Simulation summary

1. Rh3InGe2 (P63/mmc): DFT-r2SCAN bulk modulus B$_0$ 160 GPa
2. La3CoAl3Si2 (P-62m): DFT-r2SCAN bulk modulus B$_0$ 75 GPa
3. Ti$_3$GeO (Cmcm): DFT-r2SCAN bulk modulus B$_0$ 176 GPa
4. La$_2$PtAs$_2$ (P6$_3$/mmc): r²SCAN+rVV10 bulk modulus B$_0$ 95 GPa
5. TiNiCu (I4mm): DFT-r2SCAN bulk modulus B$_0$ 175 GPa
6. Na$_2$ZnBr$_4$ (Pnma): r²SCAN+rVV10 bulk modulus B$_0$ 18 GPa
7. BaIr$_8$P$_4$ (I4/m): DFT-r2SCAN bulk modulus B$_0$ 223 GPa
8. C14 Laves phase PrMn$_2$: DFT-r2SCAN bulk modulus B$_0$ 48 GPa
9. Na2CeSb2Se6 (C2/m): r²SCAN+rVV10 bulk modulus B$_0$ 32 GPa
10. Sc2CoSn2 (I41/amd): DFT-r2SCAN bulk modulus B$_0$ 89 GPa
11. Sr(SCN)2 (C2/c): DFT-r2SCAN bulk modulus B$_0$ 27 GPa
12. Zr3CN2 (C2/c): DFT-r2SCAN bulk modulus B$_0$ 251 GPa
13. YAgAuAl (F-43m): DFT-r2SCAN bulk modulus B$_0$ 102 GPa
14. CoIn$_6$Sn$_2$ (P$\bar{6}$2m): DFT-r2SCAN bulk modulus B$_0$ 51 GPa
15. KEr2Cu3Se5 (Cmcm): DFT-r2SCAN bulk modulus B$_0$ 52 GPa
16. Rb$_3$Bi$_5$Cu$_2$S$_{10}$ (Pnnm): r²SCAN+rVV10 bulk modulus B$_0$ 38 GPa
17. Sr2Pt2Cd (Immm): DFT-r2SCAN bulk modulus B$_0$ 69 GPa
18. Y2ZnAl (P4/mmm): DFT-r2SCAN bulk modulus B$_0$ 66 GPa
19. ZrNbMoIr (F$\bar{4}$3m): DFT-r2SCAN bulk modulus B$_0$ 220 GPa
20. ZrIn$_2$ (I4$_1$/amd): DFT-r2SCAN bulk modulus B$_0$ 91 GPa
21. Hf$_4$SnC$_2$Sb (P$\bar{6}$m2): DFT-r2SCAN bulk modulus B$_0$ 149 GPa
22. Sr$_2$Ag$_4$GaSn$_3$ (P$\bar{4}$m2): DFT-r2SCAN bulk modulus B$_0$ 58 GPa
23. Ti$_2$Co$_4$GaGe (R$\bar{3}$m): DFT-r2SCAN bulk modulus B$_0$ 195 GPa
24. La$_2$Ga$_2$Al$_5$ (P4/mmm): DFT-r2SCAN bulk modulus B$_0$ 72 GPa